Simulation summary

Formula; System; Method; Ta-H distance (bond that the reaction breaks) [Å]; Ta-H Mayer bond order (bond that the reaction breaks); Br-H distance (bond that the reaction forms) [Å]; Br-H Mayer bond order (bond that the reaction forms)
the reactant complex of the gas-phase abstraction TaH3Cp2 + Br → TaH2Cp2 + HBr; doublet; ωB97X-D3(BJ); 1.75; 0.90; 6.07; 0.00